Simulation summary

9R-barium metagermanate [R-3m] by SevenNet-0 (machine-learned potential) → lowest optical phonon at the zone centre (negative if imaginary) 70.88 cm⁻¹
LaMg₅ [F-43m] by r²SCAN+SOC → density of states within about 0.2 eV of the Fermi level 0.517 states/eV per atom
CrNi₃S₂Se₂ [Cmm2] by SevenNet-l3i5 (machine-learned potential) → bulk modulus 36 GPa
Rb3TaS4 [I-43m] by AM05 → hole mass (harmonic mean over directions) 1.628 m_e
Al₅Ni₃Pt₂ [C2/m], biaxial ε∥ = +1.5%, (001) plane by MGGAC → computed band gap 0.00 eV
OsTlBr6 [R-3m] by DFT-r2SCAN (remark: doubtful) → electron effective mass 2.07 m_e
Co₂NiO₆Ti [R3] by PET-OMat-S (machine-learned potential) (remark: without LO-TO splitting) → highest zone-center phonon 657 cm-1
ordered In₀.₅Ga₀.₅Cl₃ [C2] by DFT (LDA) (remark: without LO-TO splitting) → highest zone-center phonon 303 cm-1
thiocarbamide (CH₄N₂S) [P2₁/c], P = 2 GPa by HSE06+D3 → electron effective mass 0.89 m_e
Br₄Cs₂H₂S [I4/mmm] by TASK → computed smallest direct gap 1.180 eV
C₆H₁₄N₄O₄Te₂ [P-1] by r²SCAN0 → computed smallest direct gap 3.591 eV
Pt₃Se₆TaTe₂ [P3m1] by rev-vdW-DF2 → volume 22.7 Å³/atom